compound & symmetry & case & method & electron band mass [mₑ] \\
\hline
CuAu-ordered GaAlN₂ & - & +2.4% (001) biaxial strain & LAK & 0.26 \\
rorisite (CaFCl) & P4/nmm & -3% biaxial strain in the (001) plane & DFT (LDA) & 0.64 \\